{"formula": "monoclinic gallium oxide", "case": "vacancy–calcium defect pair (V_{O}–Ca_{Ga}), charge +2, spin 1/2, on the Ga site with 4 O at a mean 1.84 Å and the O site with 3 Ga at a mean 1.91 Å, about C1 symmetry, nucleus: Ca with 5 O at 2.10 to 2.71 Å, part of the defect, 2.34 Å from the atom with the most spin", "xc": "HSE06", "remark": "the isotropic part lacks core polarization", "principal ⁴³Ca hyperfine value (smallest in size) [MHz]": 2.76, "principal ⁴³Ca hyperfine value (middle in size) [MHz]": 3.20, "principal ⁴³Ca hyperfine value (largest in size) [MHz]": 3.26}
{"formula": "reaction TiCpCl2* → TiCpCl* + Cl* on Si/Ti-terminated C54-TiSi2(131) (axes a < b < c)", "xc": "rev-vdW-DF2", "remark": "this method missed its lab check", "activation barrier from the adsorbed reactant [eV]": 0.58}
{"formula": "α-quartz SiO2(10-10) with 7.6 vicinal silanols per nm²", "case": "ordered monolayer of the silanetriol C10H7F17O3Si (O-H* + R-Si(OH)3 → O-Si(OH)2R* + H2O, R = 1H,1H,2H,2H-perfluorodecyl), 2.55 molecules per nm², 2 per cell", "xc": "BEEF-vdW on rev-vdW-DF2 geometries", "remark": "not checked against measurements; the silanes aren't cross-linked", "reaction energy per molecule (from the uncoated surface and the gas, negative if favourable) [eV]": -1.06}
{"formula": "SiH3Br(ads) → SiH3(ads) + Br(ads) on the Mo(110) surface", "xc": "r2SCAN+rVV10//rev-vdW-DF2", "remark": "the same calculation in rev-vdW-DF2 missed its lab check; the path may rise further; it probably has a faster way to split; only an estimate, as no saddle converged", "activation barrier from the adsorbed reactant [eV]": 0.16, "energy of the transition state relative to the gas-phase reactant [eV]": -2.71}
{"formula": "bare (110)-oriented tungsten surface", "case": "C atom (in C8H21N2Si; bonded to 3 H and C, and to W of the surface) of reacted SiH2(NEt2)2 (split into C8H21N2Si (on W) and H (on W)), surface concentration Γ = 0.67 nm⁻²", "xc": "r2SCAN ΔSCF on r2SCAN+rVV10 geometries", "remark": "not checked against measurements; other products may be lower", "core-level C 1s binding-energy shift (relative to C bonded to 3 H and C in gaseous SiH2(NEt2)2, after adding the adsorbate-free surface's work function) [eV]": -0.16, "initial-state part of the C 1s shift (relative to C bonded to 3 H and C in gaseous SiH2(NEt2)2, after adding the adsorbate-free surface's work function) [eV]": 2.62, "final-state (screening) part of the C 1s shift (relative to C bonded to 3 H and C in gaseous SiH2(NEt2)2, after adding the adsorbate-free surface's work function) [eV]": -2.78}
{"formula": "wurtzite AlN", "sg": "P63mc", "case": "C on N's site next to C on N's site, charge -1, spin 1/2, about Cs symmetry, nucleus: Al with 3 N at 1.90 to 1.91 Å and 1 C at 1.96 Å, 4.71 Å from the atom with the most spin", "xc": "PBEsol on HSE06 geometries", "remark": "the isotropic part lacks core polarization", "isotropic ²⁷Al hyperfine coupling a [MHz]": 61.9, "axial ²⁷Al hyperfine coupling b (A∥ = a + 2b) [MHz]": 9.75}
{"formula": "Ga vacancy with added 3 H near the interface of Al2O3 on GaN(0001)", "case": "interface 1 (Al2O3 on Ga-polar GaN(0001)), 0.8 Å into the GaN", "xc": "r2SCAN", "remark": "one site in one model; the defect moves or rebonds away from this site; includes a wider rearrangement of the stack; an unsure charge correction; not checked against measurements", "binding energy (positive if bound) relative to 3 free H atoms (charge +4 before and after) [eV]": 10.84}
{"formula": "2H-tungsten disulfide", "case": "carbon–carbon defect pair (C_{S}–C_{S}), 2H polytype, at the measured lattice, charge -2, D3h symmetry, local vibrational mode: the 4th highest of 5, shared by the defect's C and C", "xc": "r2SCAN", "isotope shift of the harmonic wavenumber (¹³C in place of ¹²C at both of the defect's C) [cm-1]": -14.3}
{"formula": "rutile TiO2", "sg": "P42/mnm", "case": "Fe on Ti's site, net spin 4 μB at charge 0 and 5 μB at charge -1", "xc": "DD-r2SCAN", "remark": "depends on the cell's size; from an extrapolated curve; such values missed their lab check", "relaxation energy (charge 0, from the geometry of charge -1) [eV]": 1.03, "Huang Rhys factor (charge 0, from the geometry of charge -1)": 24}
{"formula": "amorphous In-Ga-Zn-O (In:Ga:Zn = 1:4:1)", "case": "O atom (neighbours Ga at 1.90 Å (which has 4 O), Ga at 1.99 Å (5 O), In at 2.14 Å (6 O), In at 2.60 Å (5 O); 2.51 Å from the defect) at an O vacancy (charge 0; the missing O was bonded to 1 In and 2 Ga; nearest metals Ga at 1.3 Å, In at 1.9 Å, Ga at 2.0 Å, Zn at 3.3 Å and Ga at 3.4 Å), broadening of 1 eV, energy axis shifted so the ZnO peak matches experiment", "xc": "r2SCAN with half a core hole", "remark": "not checked against measurements; a learned potential made the glass", "peak cross-section of the O K-edge absorption (1st of 3 peaks) [Mb]": 1.27, "peak cross-section of the O K-edge absorption (2nd of 3 peaks) [Mb]": 0.68, "peak cross-section of the O K-edge absorption (3rd of 3 peaks) [Mb]": 0.80}
{"formula": "Zr on S's site in free-standing monolayer 2H-MoS2", "xc": "r2SCAN+rVV10 + SOC", "remark": "such values missed their lab check", "transition level above valence band (+1/0) [eV]": 0.11, "transition level below conduction band (+1/0) [eV]": 1.62, "transition level relative to the vacuum level (+1/0) [eV]": -6.01}
{"formula": "H-terminated Si(100)-(2×1), one H per dimer atom", "case": "etch step (*Si)2SiI2 + I(g) → (*Si)SiI3 + *Si• (I• breaking the Si-Si back bond; once the site has reacted with 1 HI), lateral cell area of 1.18 nm²", "xc": "r2SCAN+rVV10", "remark": "this method missed its lab check on barriers; a barrierless path may exist; a structure isn't fully relaxed; its electronic state is in doubt; semilocal DFT tends to lower or remove radicals' barriers", "activation barrier (from the adsorbed state) [eV]": 0.22, "reverse barrier [eV]": 0.43}
{"formula": "bare monoclinic ZrO2 (-111) slab", "case": "band of the rock of CH3 bonded to Si (mixed with the antisymmetric Si-C stretch of CH3 bonded to Si; the lower in wavenumber of 2 such; 2 modes per cell) at the reacting site after the step SiMe3(NMe2) → SiMe3* + NMe2*, lateral cell size 1.3 nm²", "xc": "rev-vdW-DF2", "remark": "not checked against measurements; the product may have lower forms", "infrared intensity (per cell, field normal to the surface) [km/mol]": 0.7}
{"formula": "aqueous cleavage of the Sn-O bond of Sn(OH)3-OIn(OH)2(H2O) (a cluster model of an oxide of In, Ga, Zn or Sn, such as IGZO or ITO) by acid hydrolysis with H3O⁺", "case": "hydrolysis reaction, 3 additional explicit waters, etchant concentration 1 mol/L", "xc": "ωB97M-V/C-PCM//B3LYP-D4", "remark": "this method missed its lab check; includes the metal's uptake of water; the metal may hold too few waters; forms with a further bridge, which can be much lower, were left out", "Gibbs energy of the reactant complex relative to the separated reactants (25 °C) [kJ/mol]": -143.6, "Gibbs energy of the transition state relative to the separated reactants (Sn-O breaks and H transfer, 25 °C) [kJ/mol]": -90.0, "Gibbs energy of the product complex relative to the separated reactants (25 °C) [kJ/mol]": -105.5}
{"formula": "Rh(CH2CHCH2)(CO)2 adsorbed on Al/Rh-terminated RhAl(110) precovered with 15.8 Al per nm²", "case": "1.01 nm² cell", "xc": "rev-vdW-DF2", "remark": "this method missed its lab check on clean surfaces; the surface itself rearranges; it binds differently on the clean surface", "change in adsorption energy from the clean surface (positive if weaker) [eV]": 0.93}
{"formula": "the aqueous cleavage of the Si-Si bond of SiH(OSiH3)(SiH3)-SiH3 (a cluster model of silicon's native oxide) by water (helped by H3PO4)", "case": "3 further explicit waters, etchant at 1 mol/L, associative path", "xc": "LC-ωPBE-D3(BJ)/SMD//B3LYP-D4", "remark": "this method missed its lab check; in ωB97M-V/SMD it lies below a neighboring minimum, so is no barrier from that side", "Gibbs energy of the third transition state relative to the separated reactants (2 H transfers, 25 °C) [kJ/mol]": 94.6}
{"formula": "Si DB with Si_2O backbonding near the HfO2/Si(001) interface", "case": "0.6 Å into the Si from interface 2, the lower (001) face of Si against HfO2, total charge 0, reaction: Si-H + H2O → Si-OH + H2", "xc": "HISS", "remark": "one path at one site in one model; not checked against measurements", "reaction energy (final less initial state) [eV]": -0.78}
{"formula": "the aqueous cleavage of the Si-H bond of SiH(NH2)2-H (a cluster model of hydrogen-rich nitride or polysilazane) by water", "case": "3 further explicit waters, in pure water, associative path", "xc": "ωB97M-V/SMD//B3LYP-D4", "remark": "this method missed its lab check; the change with temperature is unreliable; another path, with a much lower barrier, may be taken instead", "Gibbs energy barrier at 80 °C (largest rise from the reactants or any minimum reached first) [kJ/mol]": 79.6, "log10 of the Eyring rate per bond in s⁻¹ (80 °C, in pure water)": 1.1, "Gibbs energy barrier at 160 °C (largest rise from the reactants or any minimum reached first) [kJ/mol]": 91.9, "log10 of the Eyring rate per bond in s⁻¹ (160 °C, in pure water)": 1.9}
{"formula": "Si dangling bond backed by two Si and one Ge near the SiO2/Si0.75Ge0.25(110) interface, with the Si0.75Ge0.25 strained to Si", "case": "0.8 Å into the Si0.75Ge0.25 from interface 2, total charge 0, reaction: Si• + HF → Si-F + H", "xc": "LC-ωPBE", "remark": "one path at one site in one model; the released atom ends up bonded, not free; not checked against measurements", "forward barrier [eV]": 1.63, "reverse barrier [eV]": 1.47, "reaction energy (final less initial state) [eV]": 0.16}
{"formula": "reaction Ru(dmbd)(CO)3* → Ru(CO)3* + dmbd* on Ru(10-15) precovered with 1.2 dmbd per nm²", "case": "1.69 nm² cell, dmbd: 2,3-dimethylbutadiene", "xc": "r2SCAN+rVV10//rev-vdW-DF2", "remark": "the same calculation in rev-vdW-DF2 missed its lab check on clean surfaces' barriers", "energy of the transition state relative to the gas-phase reactant [eV]": -4.43}
{"formula": "indium gallium oxide (amorphous, 1 In per 1 Ga)", "case": "In atom (bonded to 5 O; 3.27 Å from the defect) at an O vacancy holding one H (charge -1; as H on metal; the missing O was bonded to 3 In and 1 Ga; nearest metals Ga at 1.7 Å, In at 2.0 Å, In at 2.4 Å, In at 2.7 Å and In at 2.9 Å)", "xc": "LAK on r2SCAN geometries", "remark": "such values missed their lab check, which had only other elements; a learned potential made the glass; the structure isn't a minimum in HSE06; it may ionize in a larger cell; metals trap two of the electrons, and in HSE06 such forms are almost never as stable as charge +1; the sign means little, as η is near 1", "quadrupole coupling C_Q of ¹¹⁵In [MHz]": 189}
{"formula": "zirconium silicate (ZrSiO4)", "sg": "I4_1/amd", "case": "hydrogen–lanthanum defect pair (H_{i}–La_{Zr}), charge -1, spin 1/2, about C1 symmetry, nucleus: Si with 4 O at 1.59 to 1.68 Å, 3.94 Å from the atom with the most spin", "xc": "DD-PBE0 on HSE06 geometries", "remark": "this charge is never the stable one; the isotropic part lacks core polarization", "isotropic ²⁹Si hyperfine coupling a [MHz]": -5.98, "axial ²⁹Si hyperfine coupling b (A∥ = a + 2b) [MHz]": -0.48}
{"formula": "AlInS2Se monolayer (α-In2Se3 type, S-Al-Se-In-S bottom to top)", "case": "reversed state with the fourfold cation uppermost, in-plane lattice held at the polar value, polar state having the fourfold cation beneath", "xc": "PBEsol with spin-orbit coupling", "remark": "not checked against measurements", "valence band maximum relative to the vacuum above (at Γ) [eV]": -5.395, "conduction band minimum relative to the vacuum above (at Γ) [eV]": -4.082}
{"formula": "diamond(100)-(2×1), with one H on each dimer atom, after replacing 15.8 H per nm² by F", "case": "lateral cell area of 1.01 nm²", "xc": "RPBE//r2SCAN+rVV10", "remark": "r2SCAN+rVV10 missed its lab check on level shifts", "shift of the vacuum level from the unmodified surface (against the potential deep in the slab) [eV]": 3.96}